## disordered RuO₂ adlayer on Ru(0001) with surface OH coverage of 3.8 per nm² (model of native RuOx on Ru), reaction pyridine → C5H5N* (in which its C bonds to the surface's O), surface cell area 1.57 nm², p = 10 Pa
transition-state theory on r2SCAN+rVV10 results
remark: this method missed its lab check on sticking probabilities; a higher saddle may lie on the way; includes a rearrangement of the surface; one patch of a glass that a learned potential made; the product can fall back, so it assumes a further step that takes 1 s; with estimated vibrations
log10 of the net rate per site in s⁻¹, ignoring competing reactions (150 °C): -16.7
log10 of the net rate per site in s⁻¹, ignoring competing reactions (250 °C): -13.6
log10 of the net rate per site in s⁻¹, ignoring competing reactions (350 °C): -12.0
log10 of the net rate per site in s⁻¹, ignoring competing reactions (450 °C): -12.0

## clean amorphous InGaZnO₄, C atom (bonded to O and Co, and to O of the surface) of intact adsorbed CoCp(CO)2, adsorption density 0.86 nm⁻²
HSE06 ΔSCF on r2SCAN+rVV10 geometries results
remark: not checked against measurements; one small patch, and a learned potential made the glass; a bond of the surface opens; less sure, as electrons probably drifted into a level that the hole pulls down
core-level C 1s binding-energy shift (relative to C bonded to O and Co in gaseous CoCp(CO)2): 0.39 eV

## HfO₂/SiO₂ on Si₀.₇₅Ge₀.₂₅(001) pseudomorphically strained to Si, Si atom (bonded to 2 Si at 2.33 to 2.39 Å and 2 Ge at 2.39 to 2.40 Å; 3.1 Å into the Si0.75Ge0.25 from the Si0.75Ge0.25/SiO2 interface at the channel's lower face) in a stack
PBEsol ΔSCF on HSE06 geometries results
remark: atoms' shifts narrowly missed their lab check; one small model of the interface; the alloy is an ordered stand-in; the frozen core made Si's shifts 12% too large in test molecules
core-level Si 2p binding-energy shift (relative to the mean line inside the Si0.75Ge0.25): 0.06 eV
initial-state part of the Si 2p shift (relative to the mean line inside the Si0.75Ge0.25): 0.06 eV
final-state (screening) part of the Si 2p shift (relative to the mean line inside the Si0.75Ge0.25): 0.00 eV

## In-Ga-Zn oxide (amorphous, 3:1:2 metal atomic ratio), Ga atom (neighbours O at 1.85, 1.86 and 1.90 Å; nearest metal In at 3.03 Å; 1.81 Å from the defect) with the most spin in its sphere at an O vacancy (charge +1; the missing O was bonded to 2 In, 1 Ga and 1 Zn; nearest metals Ga at 1.8 Å, In at 2.2 Å, In at 2.6 Å, Zn at 2.7 Å and Ga at 3.7 Å)
LAK on r2SCAN geometries results
remark: a learned potential made the glass; it may ionize in a larger cell; this form is never the stable one in HSE06
net s spin on the atom (in its PAW sphere): 0.138 electrons
net p spin on the atom (in its PAW sphere): 0.109 electrons
net d spin on the atom (in its PAW sphere): 0.001 electrons

## hydrogenated a-SiCN containing 39 atom % H (Si₃₆N₂₂C₂₈H₅₄ supercell), reaction Si-H + CH3OH → Si-OCH3 + H2 of one molecule with one Si-H bond, for one typical Si–H bond of length 1.49 Å, with Si bound to 2 H and 2 C and the departing H bound to 1 Si
r2SCAN on r2SCAN+rVV10 geometries results
remark: not checked against measurements; the glass is a bond-switching model
energy of the molecule beside the bond before it reacts (relative to the free gas and the empty glass): -0.22 eV

## 4H-SiC, iron interstitial (Feᵢ), minimum-energy configuration at every charge state
r2SCAN results
remark: not checked against measurements
transition level above valence band (+1/0): 1.11 eV
pressure coefficient of the transition level's height above the valence band (+1/0): 2 meV/GPa
pressure coefficient of the transition level's depth below the conduction band (+1/0): 1 meV/GPa

## amorphous Al2O3 with 7.2 OH per nm², reaction [C6H6N]* + WF6 → F* + [C6H6N]WF5 at a full inhibitor layer of aniline (bound by aniline + OH* → C6H6N* + H2O; 4.5 per nm²), less one molecule per cell,, 1.11 nm² cell, gas at 10 Pa
transition-state theory on rev-vdW-DF2//r2SCAN+rVV10 results
remark: not checked against measurements; from a constrained structure, not a true saddle; one patch of a glass that a learned potential made; the slab has a lower form; with estimated vibrations
Arrhenius activation energy of the reaction from the adsorbed state (400 °C): 1.39 eV
log10 of the rate constant of the reaction from the adsorbed state in s⁻¹ (400 °C): 2.9
log10 of the reaction probability per collision (400 °C): -11.8

## β-Si3N4(0001) with 6.0 NH2 and 6.0 NH per nm², etch step (*N)2(*NH)Si(CH3) + HF(g) → (*N)2SiF(CH3)···*NH2 (HF adding across the Si-N back bond (to *NH)), 1.50 nm² cell
HSE06-D3(BJ)//r2SCAN+rVV10 with a CCSD(T) cluster correction results
remark: not checked against measurements
adsorption energy before reaction (negative if bound): -0.71 eV
reaction energy (from the separated reactants to the product): 0.64 eV

## AlMe2Cl adsorbed on bare monoclinic HfO2(001), molecular adsorption, coverage 0.95 nm⁻²
ωB97M-V//r2SCAN+rVV10 results
remark: not checked against measurements; the surface is metastable, as it has a lower form; a bond of the surface opens
adsorption energy (against half a free [AlMe2Cl]2 molecule): -2.70 eV

## the gas-phase dissociation Si(SiMe3)Cl2⁺ → Si(SiMe3)Cl⁺ + Cl
ωB97M-V//ωB97X-D3(BJ) results
remark: not checked against measurements
dissociation energy at 0 K: 4.38 eV

## reaction CH₂CH* + O* → C₂H₂* + OH* on the Ru(0001) surface
harmonic transition-state theory on optB88-vdW//rev-vdW-DF2 results
remark: the same calculation in rev-vdW-DF2 missed its lab check on barriers
log10 of the forward rate constant in s⁻¹ (200 °C, per site at unit coverages): -0.7
log10 of the forward rate constant in s⁻¹ (300 °C, per site at unit coverages): 1.7
log10 of the forward rate constant in s⁻¹ (400 °C, per site at unit coverages): 3.4
log10 of the backward rate constant in s⁻¹ (300 °C, per site at unit coverages): 3.3

## hydroxylated (0001) surface of wurtzite ZnO with 5.6 bridging OH groups per nm², surface Zn atom (bonded to 3 O, and to O of the adsorbate; 1.4 Å below the adsorbate-free surface's top heavy atom) beside the adsorbed product of the step O-H* + MoO2Cl2 → O-MoO2Cl* + HCl, adsorption density 0.92 nm⁻²
r2SCAN+rVV10 results
remark: the slab has an unscreened polarization field; the product may have lower forms
shortest bond length Zn-O: 1.96 Å
longest bond length Zn-O: 1.99 Å
bond length Zn-O (to the adsorbate): 1.97 Å